DFT results

## reaction CH3C(CH2)CH3* → CH3C(CH2)CH2* + H* on Al-terminated RuAl(100) precovered with 1.9 tmm per nm², 1.07 nm² cell, tmm: trimethylenemethane
RPBE//rev-vdW-DF2 results
remark: not checked against measurements
reaction energy (each species adsorbed separately): -0.35 eV

## amorphous In-Ga-Zn oxide (In:Ga:Zn = 2:1:1), H atom (of a hydroxyl; nearest O at 0.986 and 1.89 Å; its O has Ga at 1.98 Å (which has 5 O), In at 2.32 Å (5 O), In at 2.34 Å (5 O)) at interstitial H (charge +1; as a hydroxyl; nearest metals Ga at 2.4 Å, In at 2.7 Å, In at 2.8 Å, Ga at 2.9 Å and Zn at 3.0 Å)
r2SCAN results
remark: such values missed their lab check, which had only other elements; a learned potential made the glass
quadrupole coupling C_Q of ²H: 0.233 MHz
field-gradient asymmetry η: 0.07

## the reaction RuH(PF2)(PF3)2* → RuH(PF3)2* + PF2* on Ru(0001)
harmonic transition-state theory on optB88-vdW//rev-vdW-DF2 results
remark: the same calculation in rev-vdW-DF2 missed its lab check on barriers; a bond is so stretched that an adsorbate may be little more than its pieces; a ligand is bound by another atom than usual; the saddle has no imaginary mode on a rigid slab; an earlier saddle may be higher
log10 of the backward rate constant in s⁻¹ (300 °C, per site at unit coverages): 9.3

## hcp cobalt [P6$_3$/mmc], migration of the Co vacancy, path: a nearest-neighbour hop in the basal plane
RPBE results
remark: this method missed its lab check
migration volume (positive if pressure raises the barrier): 1.6 Å³
slope of the migration barrier with tensile biaxial strain in the (001) plane: -29 meV/%
slope of the migration barrier with tensile strain under uniaxial stress along [100] (minimum over orientations): -34 meV/%
slope of the migration barrier with tensile strain under uniaxial stress along [100] (maximum over orientations): 44 meV/%

## OH-terminated amorphous HfO$_2$ (6.7 OH nm⁻²), tetrakis(tert-butoxo)hafnium adsorbed on a full inhibitor layer of aniline (bound by aniline + OH* → C6H6N* + H2O; 4.2 per nm²), less one molecule per cell,, 10 Pa gas pressure, 1.19 nm² cell
transition-state theory on optB88-vdW//r2SCAN+rVV10 results
remark: not checked against measurements; crowded by its periodic images; one patch of a glass that a learned potential made; with estimated vibrations
log10 of the equilibrium fractional coverage by the intact molecule, ignoring reactions (250 °C): -3.3

## B2 ScAl [Pm$\bar{3}$m]
PBEsol results
remark: not checked against measurements
squared Drude plasma energy: 12.2 eV²

## outward hopping of atomic hydrogen at Si-terminated tetragonal MoSi$_2$(112), 1.2 H nm⁻², initial state: lowest-energy site 2.15–4.3 Å deep, final state: lowest-energy site ≤ 2.15 Å deep
BEEF-vdW on rescaled rev-vdW-DF2 geometries results
remark: not checked against measurements
overall barrier (without zero-point energy): 0.07 eV

## Ga$_2$O$_3$ in the amorphous state, Ga atom (bonded to 4 O; 3.04 Å from the defect) at an O vacancy (charge +2; the missing O was bonded to 3 Ga; nearest metals Ga at 2.3 Å, Ga at 2.4 Å, Ga at 2.7 Å, Ga at 3.0 Å and Ga at 3.3 Å)
r2SCAN results
remark: such values missed their lab check; a learned potential made the glass
quadrupole coupling C_Q of ⁷¹Ga: 29.1 MHz
field-gradient asymmetry η: 0.39

## low-cristobalite SiO$_2$(101) carrying 4.9 single (Q³) SiOH groups per 100 Å², reaction O-SiHCl2* + H → O-SiHCl* + HCl (ligand's removal by a hydrogen atom; following O-H* + SiHCl3 → O-SiHCl2* + HCl; the grafted Si is bonded to one O of the surface), 1.63 nm² supercell
HSE06-D3(BJ)//r2SCAN+rVV10 with a CCSD(T) cluster correction results
remark: not checked against measurements
reaction energy (from the separated reactants to the separated products): 0.40 eV
reaction energy (from the separated reactants to the adsorbed products, before desorption): 0.05 eV
desorption energy of the gaseous product: 0.36 eV

## α-Al$_2$O$_3$(0001) slab with a fluorinated surface holding 15.3 F per nm², reaction Al* + 3 F* + 2 CO(g) → Al vacancy + AlF3(CO)2(g) at a top Al atom (originally bonded to 3 O and 3 F), 1.37 nm² surface cell
ωB97M-V//r2SCAN+rVV10 results
remark: not checked against measurements
overall reaction energy per atom removed: 3.70 eV

## Y-doped rutile TiO$_2$ with 2 Y replacing Ti and 1 O vacancy per 24 formula units, lowest in energy of the configurations sampled, zero-stress P1 structure, undistorted rutile axes a ≤ b, monodomain at 0 K with strain held fixed
PBEsol results
remark: the same calculation in r2SCAN+rVV10 missed its lab check; the rutile cell can't hold a distortion that may lower it; a very soft mode makes the permittivity uncertain along one axis; the cell is polar, so this may be a frozen ferroelectric's response; undoped rutile TiO2 comes out much too soft
mean static permittivity: 178
static permittivity along a: 70.7
static permittivity along b: 75.2
static permittivity along c: 388

## iridium monosilicide [Pnma], O interstitial, lowest-energy site, O referenced to gas-phase O$_2$
RPBE on rescaled r2SCAN geometries results
remark: not checked against measurements
solution energy (without zero-point energy): 0.51 eV
solution energy (with zero-point energy from r2SCAN): 0.57 eV

## HCO on Rh(111) with 4.0 preadsorbed CHC per nm², surface cell area 1.01 nm²
RPBE//rev-vdW-DF2 results
remark: the same calculation in rev-vdW-DF2 missed its lab check on clean surfaces; the surface itself rearranges; the layer rearranges into a lower form than its reference
formation energy (against CH4(g), H2O(g) and H2(g)): 2.03 eV

## amorphous Ta2O5 with 4.7 OH per nm², reaction O-H* + HfCl4 → O-HfCl3* + HCl at a full inhibitor layer of trimethoxy(propyl)silane (bound by Si(nPr)(OMe)3 + H* → SiC5H13O2* + CH4O; 1.6 per nm²), less one molecule per cell,, 1.27 nm² cell, gas at 10 Pa
transition-state theory on rev-vdW-DF2//r2SCAN+rVV10 results
remark: not checked against measurements; one patch of a glass that a learned potential made; the slab has a lower form; with estimated vibrations
log10 of the net rate per site in s⁻¹, ignoring competing reactions (150 °C): 4.2
log10 of the net rate per site in s⁻¹, ignoring competing reactions (250 °C): 4.1
log10 of the net rate per site in s⁻¹, ignoring competing reactions (350 °C): 4.1

## Ta(110) with 3.3 Cl/nm² on the terrace, etch step *TaO + *Cl → TaOCl(g) (the Ta is an adatom, and takes Cl from the terrace), 1.23 nm² surface cell
RPBE//r2SCAN+rVV10 results
remark: not checked against measurements; its electronic state is in doubt; the open-shell product is less sure
reaction energy (to the separated products): 4.21 eV
desorption energy of the gaseous product: 3.96 eV
desorption energy of the gaseous product (from its lowest adsorbed form found): 4.52 eV

## gas-phase dissociative electron attachment e⁻ + SnEtCl → SnEt⁻ + Cl
CCSD(T)//ωB97X-D3(BJ) results
remark: not checked against measurements
thermochemical threshold energy at 0 K: 2.98 eV

## CH$_3$O adlayer on the Ni/Si-terminated NiSi(111) surface, surface cell area 1.16 nm²
rev-vdW-DF2 results
remark: may be far too high, as forms that rebuild the surface were set aside
work function (10.4 per nm²): 3.26 eV
mean Bader charge per adsorbate (10.4 per nm²): -0.82 e

## amorphous indium-zinc oxide (5:1 In:Zn), O atom (of those within 4 Å) whose 1s level changes most at interstitial H (charge -1)
HSE06 ΔSCF on r2SCAN geometries results
remark: not checked against measurements; a learned potential made the glass; some sites include a lasting rearrangement of the glass; most sites probably have a lower form
scatter (1σ) of the core-level O 1s binding-energy shift (over 8 sites): 0.29 eV

## gaseous RuF2(OH), name: difluoro(hydroxo)ruthenium
ωB97M-V//ωB97X-D3(BJ) results
remark: not checked against measurements
vertical ionization energy: 10.41 eV
adiabatic ionization energy: 9.80 eV
vertical electron affinity: 2.17 eV

## amorphous In-Ga-Zn-O (In:Ga:Zn = 3:1:2), In atom (bonded to 6 O; 3.31 Å from the defect) at interstitial H (charge -1; as a hydroxyl; nearest metals Zn at 2.4 Å, Zn at 2.4 Å, Zn at 2.5 Å, In at 2.8 Å and In at 2.9 Å)
r2SCAN results
remark: such values missed their lab check, which had only other elements; a learned potential made the glass; metals trap two of the electrons, and in HSE06 such forms are almost never as stable as charge +1
quadrupole coupling C_Q of ¹¹⁵In: 132 MHz
field-gradient asymmetry η: 0.60

## gaseous YH, name: yttrium monohydride
CCSD(T)//ωB97X-D3(BJ) results
remark: not checked against measurements
vertical ionization energy: 6.41 eV
adiabatic ionization energy: 6.41 eV
adiabatic electron affinity: 0.29 eV
anion vertical detachment energy: 0.31 eV

## gas-phase reaction Ga(NEt2)3 + NH3 → Ga(NH2)(NEt2)2 + HNEt2
PBE0-D3(BJ) results
magnitude of the transition state's imaginary frequency: 1334 cm-1
N-H distance in the transition state (breaking bond): 1.268 Å
Ga-N distance in the transition state (breaking bond): 2.020 Å
N-H distance in the transition state (forming bond): 1.353 Å
Ga-N distance in the transition state (forming bond): 2.016 Å

## the gas-phase dissociation AlCl2(PH3) → AlCl(PH3) + Cl
PBE0-D3(BJ)//ωB97X-D3(BJ) results
remark: not checked against measurements
bond dissociation energy at 0 K: 3.56 eV

## Mo(110)-(2×1) with 0.5 ML of O in threefold hollow sites, C atom (bonded to H and 2 C; one of 2 alike) of intact adsorbed thiophene, at a coverage of 0.89/nm²
RPBE ΔSCF on r2SCAN+rVV10 geometries results
remark: not checked against measurements
core-level C 1s binding-energy shift (relative to C bonded to H and 2 C in gaseous thiophene, after adding the adsorbate-free surface's work function): -1.01 eV